tetragonal LiNaTe (P4/nmm, No. 129), (100)-oriented surface, 9.0 Å thick / GW (G0W0 from r²SCAN) / calculated minimum direct band gap 3.965 eV